First-principles data

LDA gives a neutral Te vacancy (VTe) (site 7 of 9) in a sheet of Bi₃InSb₂Te₉ (30-atom cell, from the pure elements) (remark: doubtful: it includes the strain energy of another functional's geometry) a defect formation enthalpy ΔHf of 1.27 eV.

PET-OMat-S (machine-learned potential) predicts that a neutral Ag vacancy (VAg) (site 1 of 2) in LaAg₄Zn₈ (#12) (26-atom cell, from the pure elements) has a defect formation enthalpy ΔHf of 0.58 eV.

MACE-MPA-0 (machine-learned potential) gives a neutral O vacancy (next to 1 Li and 2 Ti) in LiScTi2O6 (Pmc21) (40-atom cell, from the pure elements) a defect formation enthalpy ΔHf of 5.18 eV.

MACE-MPA-0 (machine-learned potential) gives a neutral Al-on-Ag antisite (AlAg) in Ca₂AgAl₇ (#99) (40-atom cell, from the pure elements) a defect formation enthalpy ΔHf of 0.35 eV.